{"formula": "amorphous InGaZnO4 generated with a cooling rate of 270 K/ps", "case": "24 Ga atoms, pristine, quenched model 2", "xc": "r2SCAN", "remark": "such values missed their lab check; a learned potential made the glass", "mean absolute ⁷¹Ga quadrupolar coupling constant C_Q over all sites [MHz]": 16.2, "mean absolute value of C_Q (eQV_zz/h) for ⁷¹Ga in the 21 GaO4 units [MHz]": 16.1, "mean absolute value of C_Q (eQV_zz/h) for ⁷¹Ga in the 3 GaO5 units [MHz]": 17.2}